First-principles data

Within DFT-r2SCAN, a free-standing 0.79 nm diameter [001] nanowire of Si2Ti (#70) (a shortest and c longest, Ti10Si20 per period, 30 atoms in total) (remark: not checked against measurements; partly reconstructed from the ideal cut) is found to have a per-atom excess energy E_exc vs. bulk (0 K) of 0.859 eV atom⁻¹ and an excess energy per unit nominal surface area at 0 K of 1.95 J m-2.
A Ga atom (bonded to 4 O; to 5 O without the defect; 3.13 Å from the defect) at an O vacancy (charge +2; the missing O was bonded to 2 Ga and 1 Zn; nearest metals Zn at 2.6 Å, Ga at 2.9 Å, Ga at 3.0 Å, Ga at 3.1 Å and Ga at 3.2 Å) in amorphous GaZnO_x (Ga/Zn = 2/1) was studied in DFT-r2SCAN (remark: such values missed their lab check; a learned potential made the glass), where its nuclear quadrupole coupling constant C_Q of ⁷¹Ga equals -21.3 MHz and its quadrupolar asymmetry parameter ηQ equals 0.35.
Within HSE06-D3(BJ)//r2SCAN+rVV10, AsH3 adsorbed on bare Ge(100), with buckled dimers (p(2×2)) (1.28 nm² cell) (remark: not checked against measurements) is found to have an adsorption energy of the intact molecule, negative when bound of -0.97 eV.
CCHCHCHC(ads) → CHCHCHC(ads) + C(ads) on θ-CuAl2(001) with Al termination was studied in optB88-vdW//rev-vdW-DF2 (remark: not checked against measurements), where its energy change of the surface reaction, each species adsorbed on its own equals 0.69 eV.
Within rev-vdW-DF2, O2/RhAl(110) with mixed Al/Rh termination (remark: this method missed its lab check; some starts fell apart, so it may be short-lived) is found to have an adsorption energy E_ads (negative = bound) of -1.52 eV and a formation energy referenced to gas-phase H2O and H2 of 3.33 eV.
Within DFT-r2SCAN, interstitial Mg in baddeleyite-type HfO2 is found to have a Bader charge of the Mg atom in charge state +2 of 1.72 e.
Within transition-state theory on optB88-vdW//r2SCAN+rVV10, the reaction OH* + EtOH → OEt* + H2O (EtOH = ethanol) on amorphous TiO2 with 4.1 OH/nm² (surface cell area 1.46 nm², p = 10 Pa) (remark: r2SCAN+rVV10 missed its lab check on sticking probabilities; a lower path may exist; one patch of a glass that a learned potential made; the saddle may be that of another motion) is found to have an Arrhenius activation energy referenced to the adsorbed state at 250 °C of 0.50 eV, a log10 of the first-order rate constant for reaction of the adsorbed species, in s⁻¹, at 250 °C of 9.2, a log10 of the backward rate constant (s⁻¹) at 250 °C of 12.6 and a log10 of the reaction probability at 250 °C of -0.7.
the dissociative attachment of a free electron to TaHF3 (gas phase, products TaHF2⁻ and F) was studied in ωB97M-V//ωB97X-D3(BJ) (remark: not checked against measurements), where its minimum energy thermochemically required for the reaction at 0 K equals 5.18 eV.
Within r2SCAN on r2SCAN+rVV10 geometries, a free-standing (-111) film of 5 cation layers cut from monoclinic (P21/c) Hf0.5Zr0.5O2 (Hf and Zr in alternate planes, at -1.5% biaxial strain, bare) (remark: not checked against measurements) is found to have a γ_surf (mean of both faces, relative to the equally strained crystal) of 1.1 J m-2, a ΔE vs. unstrained bulk m-phase (P21/c) of 333.1 meV per cation, an energy of the bulk counterpart under the same strain above the strain-free bulk P21/c phase of 29.5 meV per cation and an absolute value of the vacuum-level discontinuity across the film of 0.03 eV.
Within ωB97X-D3(BJ), gaseous Bi(OMe)⁺ (doublet, cation of: methoxobismuth) is found to have a Hirshfeld charge on Bi of 0.99 e, a Hirshfeld (stockholder) charge of coordinated methoxide of 0.01 e, a Hirshfeld spin density on Bi of 0.94 and a Hirshfeld spin population on the methoxo ligand of 0.06.
Within r2SCAN+rVV10, a P4mm PbTiO3(001) ferroelectric capacitor with RuO2-terminated SrRuO3(001) top and bottom electrodes in short circuit (monodomain ferroelectric of 17 cation planes with PbO terminations, biaxially strained by -3%, cubic-perovskite-type SrRuO3 epitaxially strained to it, atomically sharp interfaces, planes counted from the interface with negative bound polarization charge) (remark: not checked against measurements) is found to have a polar cation–anion off-centring along the film normal in cation layer 13 of 0.59 Å, a polar cation–anion off-centring along the film normal in cation layer 14 of 0.45 Å, a polar cation–anion off-centring along the film normal in cation layer 15 of 0.58 Å, a polar cation–anion off-centring along the film normal in cation layer 16 of 0.44 Å and a polar cation–anion off-centring along the film normal in cation layer 17 of 0.49 Å.
An O atom (neighbours Zn at 1.89 Å (which has 3 O), Zn at 1.96 Å (4 O), In at 2.08 Å (3 O); 4.04 Å from the defect) at an O vacancy (charge +1; the missing O was bonded to 2 In and 1 Zn; nearest metals In at 2.1 Å, Zn at 2.5 Å, In at 2.5 Å, Ga at 3.1 Å and Ga at 3.6 Å) in low-density amorphous InGaZnO4 (4.75 g/cm³) was studied in LAK on r2SCAN geometries (remark: not checked against measurements; a learned potential made the glass; this form is never the stable one in HSE06), where its isotropic component of the ¹⁷O hyperfine tensor equals -56.3 MHz, its principal value of A(¹⁷O) with the smallest magnitude equals -45.2 MHz, its principal ¹⁷O hyperfine coupling constant of intermediate magnitude equals -45.6 MHz and its oxygen-17 principal hyperfine parameter A of largest magnitude equals -78.2 MHz.
The reaction Hf(MeCp)2Me2 → Hf(MeCp)Me2* + MeCp* (Hf(MeCp)2Me2 = dimethylbis(methylcyclopentadienyl)hafnium) on bare tungsten(110) (1.13 nm² supercell) was studied in r2SCAN+rVV10 (remark: not checked against measurements; other bonds change too), where its ΔE, separated reactants → adsorbed products equals -2.47 eV.
the gas-phase dissociation SiHMe3 → SiHMe2 + CH3 was studied in PBE0-D3(BJ)//ωB97X-D3(BJ) (remark: not checked against measurements), where its bond dissociation energy at 0 K equals 3.74 eV.
CH3C(O)CHCCH2 on Si-terminated NiSi2(111) was studied in detailed balance with unit sticking on optB88-vdW//rev-vdW-DF2 (remark: the same calculation in rev-vdW-DF2 missed its lab check on binding energies), where its log10 k_des(200 °C) in s⁻¹ equals -9.1, its log10 k_des(300 °C) in s⁻¹ equals -4.0 and its log10 k_des(400 °C) in s⁻¹ equals -0.5.
Within RPBE, atomic O adsorbed on bare cubic TaN(100), distorted (coverage of 0.65 nm⁻²) (remark: the same calculation in r2SCAN+rVV10 missed its lab check; distant slab atoms move, so it may depend on the cell's size; the thin slab distorts; the surface is metastable, as it has a lower form; a bond of the surface opens) is found to have an adsorption energy (negative if bound) of -6.73 eV and an adsorption energy using one-half the total energy of free O2 as the zero of -3.83 eV.